Simulation summary

r²SCAN+rVV10 predicts that CoFe [P3m1] has an average DOS within approximately ±0.2 eV of the Fermi level of 0.739 states/eV per atom, a spin polarisation in the vicinity of the Fermi level of -65.31 % and a largest single-site spin moment (m_max) of 2.740 μ_B. Experiment gives Fe0.5Co0.5 (alloy) an ordered moment of 2.9 μB (for Fe, neutron diffraction).
GGA-PBE predicts that ordered CrSe0.5Te0.5 [P-6m2] has an average DOS within approximately ±0.2 eV of the Fermi level of 0.495 states/eV per atom, an avg. Fermi velocity vF of 3.280 10⁵ m/s, a spin polarisation in the vicinity of the Fermi level of 57.12 % and a largest single-site spin moment (m_max) of 3.613 μ_B.
GGA-PBEsol predicts that TiSe2 [P42/nmc] (at 8 GPa) (remark: doubtful) has an average DOS within approximately ±0.2 eV of the Fermi level of 0.315 states/eV per atom.
GGA-PBE gives ordered In0.5Al0.5N [P3m1] a theoretical smallest valence-to-conduction band gap at the same k-point of 0.659 eV. When In0.5Al0.5N (alloy, wurtzite, P63mc) is measured, the optical gap is 2.56 eV (film, sputtered on sapphire, degenerate n-type 10^20-10^21 cm-3, Burstein-Moss shifted).